At the r2SCAN+rVV10//rev-vdW-DF2 level, the elementary step CH3C(O)CHCCH2* → CH3C(O)CHCCH* + H* at the Al/Ir-terminated (110) surface of IrAl (remark: not checked against measurements) shows a surface reaction energy ΔE, each adsorbate in its own cell of -0.85 eV.
According to optB88-vdW//rev-vdW-DF2, Ta(CH3O)5 adsorbed on the Al-terminated Al3Ta(110) surface precovered with 17.2 Al atoms/nm² (lateral cell area: 1.86 nm²) (remark: the same calculation in rev-vdW-DF2 missed its lab check on clean surfaces) has an adsorption energy ΔE_ads (exothermic negative) of -2.33 eV.
According to transition-state theory on HSE06-D3(BJ)//r2SCAN+rVV10, H2 adsorbed on AlN(0001) with 0.75 ML NH2 and 0.25 ML NH3 on the surface Al atoms, after the reaction N-H* + MoOCl4 → N-MoOCl3* + HCl (slab cell with a surface area of 1.00 nm²) (remark: not checked against measurements; the polar slab has an unscreened field; the precursor's own reaction is doubtful; the reference surface relaxed to a lower form) has a log10 of the rate constant for non-dissociative desorption in s⁻¹ at 150 °C of 12.5, a log10 of the rate constant for non-dissociative desorption in s⁻¹ at 250 °C of 12.6, a log10 of the rate constant for non-dissociative desorption in s⁻¹ at 350 °C of 12.5 and a log10 of the rate constant for non-dissociative desorption in s⁻¹ at 450 °C of 12.5.
At the DFT-r2SCAN level, an O atom (bonded to 2 In and 2 Zn; 2.76 Å from the defect) at an O vacancy (charge +2; the missing O was bonded to 1 In and 2 Zn; nearest metals In at 2.3 Å, Zn at 2.6 Å, Zn at 2.9 Å, Zn at 2.9 Å and Zn at 3.1 Å) in amorphous In-Ga-Zn-O (In:Ga:Zn = 1:3:6) (remark: not checked against measurements; a learned potential made the glass; without the cell's charged background, about 0.2 eV higher per unit of positive charge; with the core hole its sign may differ) shows an initial-state O 1s core-level shift (CLS) from the mean O binding energy in the defect-free film of 0.31 eV and a ΔEB(O 1s, initial state) with respect to the same site in the defect-free cell of 0.42 eV.
According to DFT (LDA), wurtzite AlN with Ca on 16.7% of the cation sites and Ta on 8.33% of the cation sites (stress-free, one quasi-random Al36Ca8Ta4N48 cell, lowest unconstrained path found for polarization reversal in 48 formula units) (remark: not checked against measurements) has an energy barrier for polarization reversal of 70.3 meV per formula unit.
At the transition-state theory on optB88-vdW//r2SCAN+rVV10 level, the reaction Ta(NtBu)(NMe2)3 → C10H26N4Ta* + H* (by C-H scission; Ta(NtBu)(NMe2)3 = (tert-butylimido)tris(dimethylamido)tantalum) on clean W(110) (in-plane cell area 1.13 nm², pressure of the gas 10 Pa) (remark: r2SCAN+rVV10 missed its lab check on sticking probabilities; with estimated vibrations) shows an Arrhenius activation energy at 250 °C, relative to the adsorbed state of 0.57 eV, a lg(k/s⁻¹) for the reaction starting from the adsorbed state, 250 °C of 7.9, a base-10 logarithm of the reverse rate coefficient in s⁻¹ at 250 °C of -2.6 and a log10 γ (γ = reaction probability per collision) at 250 °C of 0.0.
According to r2SCAN+rVV10, Sc_Al–O_N pair at the 180° (21-30) domain wall in wurtzite AlN (array of kinks spaced 2.5 cells apart on an IDB*, wall moves as the kinks move, defect of charge +1 with its members at (0.333, 0.667, 0) and (0.667, 0.333, 0) of the non-polar parent cell, wall area 82 Å²/defect) has a distance from O to its nearest bonded neighbour in the preferred domain of 1.91 Å and a Bader atomic charge of O in the domain where it is most stable of -1.72 e.
According to DFT-r2SCAN, a vacancy of Zr in HfZrO4 (Pc) (net spin 1 μB at charge -1 and 0 μB at charge -2) (remark: the host also self-traps holes; from an extrapolated curve; such barriers missed their lab check, and real ones can be far lower) has a classical barrier for hole capture at charge state -2 (configuration-coordinate diagram) of 0.00 eV and a Marcus barrier for valence-band hole capture by the -2 charge state of 0.01 eV.
At the DFT-r2SCAN level, Hf0.5Zr0.5O2, tetragonal, S.G. P42/nmc (0% biaxial strain relative to the polar phase's (011) plane, lowest-energy orientation for this phase, one Hf16Zr16O64 SQS cell) (remark: not checked against measurements) shows an ε∞ (mean) of 4.89.
At the DFT-r2SCAN level, a Ga atom (bonded to 4 O; 3.80 Å from the defect) at an O vacancy holding one H (charge +1; as H on metal; the missing O was bonded to 1 In, 1 Ga and 1 Zn; nearest metals In at 2.1 Å, Zn at 2.4 Å, Ga at 3.3 Å, In at 3.5 Å and Zn at 3.7 Å) in low-density amorphous structure of InGaZnO4 at 5.24 grams per cubic centimetre (remark: not checked against measurements; a learned potential made the glass; includes a lasting rearrangement of the glass; without the cell's charged background, about 0.2 eV higher per unit of positive charge; with the core hole its sign may differ) shows an initial-state Ga 1s core-level shift (CLS) from the mean Ga binding energy in the defect-free film of 0.15 eV and a ΔEB(Ga 1s, initial state) with respect to the same site in the defect-free cell of 0.06 eV.
At the r2SCAN-D4/SMD//B3LYP-D4 with 12 explicit outer waters level, the aqueous-phase ligand exchange [Ni(H2O)6]²⁺ + C7H5O2⁻ → [Ni(C7H5O2)(H2O)5]⁺ + H2O (ligand, in any protonation state: benzoate) (remark: the same calculation in ωB97M-V/SMD missed its lab check; the method's mean absolute error on like measurements is 1.9 log units) shows a base-10 logarithm of the binding constant K at 25 °C of 4.7.
According to r2SCAN on r2SCAN+rVV10 geometries, a C atom (in CH3; bonded to 3 H, and to Si of the surface) of reacted AlMe2Cl (split into CH3AlCl (on Co and Si) and CH3 (on Si)) on (111)-oriented CoSi2 with a bare surface ending in the atomic planes Si, Co, Si (adsorbed at an areal density of 0.91/nm²) (remark: other products may be lower) has a ground-state q_Bader(C) of -0.75 e, a Bader charge on C in the core-hole state, including the charge of the hole of -1.37 e and an extra electrons in the adsorbate's Bader volumes with the core hole relative to the ground state (overestimate of charge transfer) of 0.44.
According to CCSD(T)//PBE0-D3(BJ), the gas-phase reaction Ti(NMe2)4 + H2S → Ti(NMe2)3(SH) + HNMe2 (remark: not checked against measurements) has a ΔH_rxn at 298 K of -32.9 kJ mol⁻¹.
According to r2SCAN+rVV10, a ferroelectric o-phase (Pca21) ZrO2 (001) layer between two grounded Ti-terminated TiN (111) contacts (8 cation planes thick, rock-salt TiN strained to fit the film, abrupt single-domain model, polarization counted from cubic fluorite, at the interface that the polarization points toward) (remark: not checked against measurements; the film reconstructed here) has a N_contacts/A for O(film)–Ti(electrode) of 22.5 per nm², a min. contact length (film O to electrode Ti) of 2.01 Å, an average O(film)–Ti(electrode) contact distance of 2.15 Å, a N_contacts/A for Zr(film)–Ti(electrode) of 23.8 per nm², a min. contact length (film Zr to electrode Ti) of 2.74 Å and an average Zr(film)–Ti(electrode) contact distance of 3.24 Å.
According to ωB97M-V//ωB97X-D3(BJ), the gas-phase formation of Zn(C2H5)(SiH3) and SiH3CH2CH3 from Zn(C2H5)2 and Si2H6 by silylation has an Eckart tunnelling factor κ at 100 °C for the highest TS of 1, an Eckart tunnelling factor κ at 200 °C for the highest TS of 1, an Eckart tunnelling factor κ at 300 °C for the highest TS of 1 and an Eckart tunnelling factor κ at 400 °C for the highest TS of 1.
According to HSE06 on r2SCAN geometries, Ga-site Mn in the core of the 90° Ga-core Shockley partial in gallium arsenide GaAs (F-43m) (Burgers vector 1/6⟨112⟩, line along ⟨110⟩, glide plane (111), core structure: glide set, with the double-period reconstruction, one defect per 16.0 Å of line) (remark: the same calculation in r2SCAN missed its lab check in Si; includes the potential of a charged line, which depends on the cell) has a segregation energy from the bulk (charge state -1) to the dislocation core (charge state +1), Fermi level at mid-gap, sign chosen so that positive means attraction of 0.29 eV, a segregation energy to the dislocation for charge state +1, sign chosen so that positive means attraction of 1.59 eV and a segregation energy to the dislocation for charge state -1, sign chosen so that positive means attraction of 0.19 eV.
According to harmonic transition-state theory on r2SCAN+rVV10//rev-vdW-DF2, the loss of one H atom from adsorbed CH3C(CH2)CH3 to the Cu(111) surface, leaving CH3C(CH)CH3* and H* (remark: the same calculation in rev-vdW-DF2 missed its lab check on barriers) has a base-10 logarithm of the forward reaction rate constant in s⁻¹ at 200 °C of -0.4, a base-10 logarithm of the forward reaction rate constant in s⁻¹ at 300 °C of 1.9, a base-10 logarithm of the forward reaction rate constant in s⁻¹ at 400 °C of 3.5, a log10 of the backward rate constant in site⁻¹ s⁻¹ at 300 °C and unit coverages of 5.4 and a base-10 logarithm of the reactive sticking coefficient at 300 °C of -8.0.
According to DFT-PBEsol, randomly placed interstitial B atoms in Ir (Fm-3m) (2.9 per 100 lattice sites) has a typical nearest-neighbour B–B separation of 4.97 Å, a typical shortest B–Ir distance for each B atom of 2.05 Å and a typical nearest-neighbour Ir–Ir separation of 2.65 Å.
According to ωB97M-V//PBE0-D3(BJ), the gas-phase reaction Zn(NMe2)2 → ZnH(NMe2) + MeN=CH2 (remark: not checked against measurements) has an enthalpy of activation, ΔH‡, at T = 298 K for one step of 177.0 kJ mol⁻¹, a Gibbs free energy of activation at 298 K and 1 bar (one step) of 175 kJ mol⁻¹, a Gibbs free energy of activation at 500 K and 1 bar (one step) of 173 kJ mol⁻¹ and a Gibbs free energy of activation at 700 K and 1 bar (one step) of 171 kJ mol⁻¹.
At the r2SCAN ΔSCF level, an interstitial H atom in CuAu-I ordered In0.5Ga0.5As (P-4m2) (In and Ga in alternate (001) planes (the real alloy is mostly random), charge +1, atom: Ga with 3 As at 2.41 to 2.43 Å, 2.0 Å from the defect) (remark: such values missed their lab check, which had only other elements; one k-point can split like atoms by about 0.3 eV) shows a binding-energy shift of the Ga 2p photoemission peak from its position in the defect-free material of 0.69 eV, an initial-state Ga 2p binding-energy shift with respect to the pristine crystal of 0.72 eV and a final-state contribution to the Ga 2p core-level shift relative to the perfect crystal of -0.03 eV.
At the HSE06 on r2SCAN geometries level, an In atom (bonded to 4 O and 1 H; to 5 O without the defect; 1.88 Å from the defect) at interstitial H (charge -1; as H on metal; nearest metals Zn at 1.7 Å, In at 1.9 Å, In at 2.8 Å, Zn at 3.0 Å and Zn at 3.2 Å) in amorphous In-Ga-Zn-O (In:Ga:Zn = 3:1:2) (remark: such values missed their lab check, which had only other elements; a learned potential made the glass; usually not the lowest form at this charge; includes a lasting rearrangement of the glass; the sign means little, as η is near 1) shows a quadrupole coupling constant C_Q of ¹¹⁵In of 339 MHz.
According to PBE0-D3(BJ)//ωB97X-D3(BJ), the gas-phase dissociation SeH(SiMe3) → Se(SiMe3) + H (remark: not checked against measurements) has a bond strength (BDE, 0 K) of 3.20 eV.
According to r2SCAN on r2SCAN+rVV10 geometries, an isolated slab with 5 metal-atom layers built from bulk ferroelectric Pca21 ZrO2 in the (111) orientation (polar axis along c, 1 NH3 adsorbed on each surface per 46 Å² cell) (remark: not checked against measurements; includes the effect of the field from its faces' net charge) has a surface excess energy per unit area relative to the parent crystal and gaseous NH3 at 0 K, averaged over both sides of 0.910 J/m², a ΔE vs. bulk m-phase (P21/c) and free NH3 at 0 K of 309.8 meV per cation and an average adsorption energy E_ads per NH3 molecule, referenced to the clean slab (negative if favourable) of -1.253 eV.
At the PBEsol ΔSCF on HSE06 geometries level, an Al atom (bonded to 5 O at 1.75 to 2.15 Å and 1 Cl at 2.26 Å; bonded to the added Cl; 2.9 Å into the amorphous Al2O3 from the interface) at an O vacancy with added Cl (charge +1; 5.2 Å into the amorphous Al2O3 from the interface) in a stack of amorphous Al2O3 on amorphous InGaZnO4 (remark: atoms' shifts narrowly missed their lab check; one small model of the interface; the frozen core made Al's shifts 12% off in test molecules) shows an Al 2p core-electron binding energy shift (ΔCEBE), zeroed at the interior average of the amorphous Al2O3 film without the defect of 0.69 eV, an initial-state part of ΔEB(Al 2p) w.r.t. the mean EB of interior sites in amorphous Al2O3 with the defect absent of 0.86 eV and a final-state contribution to the Al 2p core-level shift relative to the mean line inside defect-free amorphous Al2O3 of -0.17 eV.